DFT results

| Compound | Space group | Functional | Remark | Result |
|---|---|---|---|---|
| Ba₄PdCuZn₂ | P-6m2 | r2SCAN+rVV10 | - | shear modulus 5.0 GPa; Young's modulus 13.5 GPa; Poisson ratio 0.36; density 4.83 g/cm³; hydrostatic bulk modulus 15.3 GPa; universal anisotropy index 0.68 |
| Li₃CrNp₂Se₆ | C2/m | DFT-r2SCAN | - | energy above hull 51 meV/atom; cohesive energy 4.17 eV/atom; density 6.19 g/cm³; formation energy with spin-orbit coupling -1.466 eV/atom |
| K₂Cu₂ThTe₄ | C2/m | r2SCAN+rVV10 | - | field gradient Vzz (K) -0.55 ×10²¹ V/m²; field gradient's asymmetry (K) 0.18; quadrupole coupling size (K) 0.800 MHz; highest NQR line (K) 0.402 MHz; field gradient Vzz (Cu) 1.61 ×10²¹ V/m²; field gradient's asymmetry (Cu) 0.47 |
| Y6C2SeS3 | C2/m | DFT-r2SCAN | - | energy of formation -1.76 eV/atom |
| Y₂Pt₃ZnAl₄ | P-4m2 | DFT-r2SCAN | - | mean Bader charge (Y) 1.79 e; mean Bader charge (Pt) -3.24 e; mean Bader charge (Zn) -0.69 e; mean Bader charge (Al) 1.71 e |
| LaRh₂GaSi | I4mm | DFT-r2SCAN | metallic, and in good metals electrons carry most of the heat | bulk over shear modulus 1.74; longitudinal sound speed 5.17 km/s; transverse sound speed 2.95 km/s; mean sound speed 3.28 km/s; Debye temperature 371 K; minimum lattice thermal conductivity 0.89 W/(m K) |
| Hf2Ni | C2/m | DFT-r2SCAN | - | colour CIELAB (L*) 79; colour CIELAB (a*) 1; colour CIELAB (b*) 2; colour CIELAB (C*) 3 |
| C₁₂H₂₄Ca₂CoN₆O₂₄ | P-1 | r2SCAN+U+rVV10 | - | other spins edge below the valence band top 0.35 eV; other spins edge above the conduction band bottom 0.02 eV |
| C₂₈H₂₉NO₅ | P1 | r2SCAN+rVV10 | - | field gradient Vzz (N) -10.8 ×10²¹ V/m²; field gradient's asymmetry (N) 0.06; quadrupole coupling size (N) 5.34 MHz; highest NQR line (N) 4.08 MHz |
| Cu₂Ag₃In₄ | C2/m | DFT-r2SCAN | - | energy of formation 0.03 eV/atom |
| La₂Pd₄CuZn₃ | P-4m2 | DFT-r2SCAN | - | colour CIELAB (L*) 78; colour CIELAB (a*) 0.00; colour CIELAB (b*) 4; colour CIELAB (C*) 4 |
| K₂NaSbSe₄ | I-42m | r2SCAN+rVV10 | - | hole mass (in the ab plane) 1.6 m_e; hole mass (along c) 1.4 m_e |